Simulation summary

HSE06 predicts that MgAg₂ZrSe₄ (I4̄) (+3.6% (001) biaxial strain, out-of-plane dimension fixed) has a calculated smallest valence-to-conduction band gap at the same k-point of 3.016 eV, a harmonic mean of the directional hole effective masses of 1.148 m₀, a ΔE vs. the undeformed cell of 19.39 meV per atom and a ⟨σ_∥⟩ (tension positive) of 2.861 GPa. r2SCAN-L gives Pb4SSe2Te (R3m) a calculated smallest valence-to-conduction band gap at the same k-point of 0.811 eV. MS0 gives CoCu₂Al₄ (Cmmm) a calculated energy gap of 0.00 eV. HSE06 gives HfMn2Zn3 (P4/mmm) a magnetic moment per atom of 0.00 μB/atom. HSE06 predicts that Ru2Ni3Al3Si2 (Amm2) (+1% biaxial strain in the (001) plane) has a calculated energy gap of 0.00 eV. PBEsol gives FeCo3Ni (P21/m) a magnetic moment per atom of 1.60 μB/atom. rev-vdW-DF2 gives MoO3-II (P21/m) (-1.5% biaxial strain in the (001) plane, other dimensions held) an onset energy of strong light absorption (abs. coeff. 10/μm) of 2.935 eV, a reflectivity at 589 nm of 24.28 %, a n(589 nm) of 2.943, an Im(ñ) at 589 nm of 0.000, a n(193 nm) of 1.750 and an Im(ñ) at 193 nm of 1.062. In the lab, unstrained MoO3 (Pnma) shows a refractive index of 2.3. HSE06 gives magnesium metaphosphate (C2/m) a calculated energy gap of 7.14 eV. LAK gives CaIn₂Pb (P4/mmm) an E_f of -0.33 eV/atom. PBEsol predicts that Ni₄Sn₃Sb (Cm) has a DOS within ~0.4 eV of E_F of 0.469 states/eV per atom and a total-energy difference E − E(ordered Pmm2) of -1.661 meV per atom. AM05 gives HgZn₅S₅Se (P3m1) a harmonic mean of the directional hole effective masses of 0.443 m₀ and a median photon energy hν for optical transitions of 5.557 eV. r2SCAN gives Sn₄PbMgSe₆ (C2/m) an effective mass of electrons of 0.19 m₀. mTASK gives low-temperature monoclinic BaBiO3 (P21/c) a calculated energy gap of 0.35 eV. PBEsol predicts that μ-Mo₆Co₇ (+2.4% strain applied along the [0001] axis) has a calculated energy gap of 0.00 eV. PBEsol predicts that Li₂MgNi₃H₉ (P3̄m1) (+3% (0001) biaxial strain, out-of-plane dimension fixed) has a calculated energy gap of 0.00 eV. PBEsol predicts that Ni₇CuIn₄ (P6̄m2) has a DOS within ~0.4 eV of E_F of 0.695 states/eV per atom.